Mg6SiGe2 (space group Immm, #71), (100) slab, 6.8 Å thick by PBE → mean distance to the nearest neighbour 2.734 Å, distance between the film's outermost nuclei 4.833 Å, shortest distance between two atoms 2.690 Å
MoSSe (space group P-3m1, #164), ultrathin sheet, 4 monolayers by PBE+D3(BJ) → mean distance to the nearest neighbour 2.446 Å, height between the outermost atoms 22.02 Å, mean spacing of the layers 6.277 Å
HgCd4S5 (space group I-4m2, #119), (100) slab, 6.3 Å thick by PBE → mean distance to the nearest neighbour 2.515 Å, distance between the film's outermost nuclei 4.566 Å, shortest distance between two atoms 2.485 Å
Ti2LaNaO6 (space group I-42m, #121), (100) slab, 8.2 Å thick by PBE → mean distance to the nearest neighbour 1.997 Å, distance between the film's outermost nuclei 7.441 Å, shortest distance between two atoms 1.775 Å